First-principles data

BaPdP in P6₃/mmc | WC | bulk modulus: 79 GPa
CuRh₃Al₄ in Im3̄m | PBEsol | bulk modulus: 191 GPa
AuCu₄ in I4/m | EAM (force field) | bulk modulus: 103 GPa
MgPtCuPb in F4̄3m | HSE06 | bulk modulus: 93 GPa
ScNiC2 in Amm2 | SevenNet-l3i5 (machine-learned potential) | bulk modulus: 164 GPa
BaCdMgTe₃ in Cmcm | PET-MAD-S 1.6 (machine-learned potential) | bulk modulus: 32 GPa
LiCu₂Si in Fm3̄m, at 20 gigapascals | PET-OMAD-S (machine-learned potential) | bulk modulus: 198 GPa
Ga₃AlSb₃N in Pmm2 | PET-OMat-S (machine-learned potential) | bulk modulus: 56 GPa
ScW5 in Cmmm | HSE06 | bulk modulus: 253 GPa
Cu₂CdPbSTe₃ in Cm | PBEsol | bulk modulus: 52 GPa
ordered ZnS₀.₂₅Te₀.₇₅ in I4̄2m | PBEsol | bulk modulus: 56 GPa
MgBeSi₂As₄ in I4̄ | SevenNet-l3i5 (machine-learned potential) | bulk modulus: 65 GPa
Y₂GeS in R3̄m | HSE06 | bulk modulus: 72 GPa
AgPt₃Cu₂Al₂ in Fmmm | PBEsol | bulk modulus: 198 GPa
Rb₂NaZnF₆ in Fm3̄m | SevenNet-0 (machine-learned potential) | bulk modulus: 37 GPa
YLuSbTe in C2/m | PBEsol | bulk modulus: 67 GPa
CuHf₂Bi₃ in P4̄m2 | HSE06 | bulk modulus: 88 GPa
BaMgAg₂ in R3̄m | HSE03 | bulk modulus: 31 GPa
CaCdAg4S4 in C2/m | PBEsol | bulk modulus: 75 GPa
HfPtAl in P6₃/mmc | PBEsol | bulk modulus: 168 GPa
ordered Si₀.₂₅Ge₀.₇₅C in P4̄3m | PET-OMAD-S (machine-learned potential) | bulk modulus: 187 GPa
Pd₅SiP in P4/mmm | PET-OMat-S (machine-learned potential) | bulk modulus: 169 GPa
ordered ZrSe₀.₅S₀.₅ in Imma | PBEsol | bulk modulus: 109 GPa
In₃GaNSb₃ in R3m | PET-MAD-S 1.6 (machine-learned potential) | bulk modulus: 51 GPa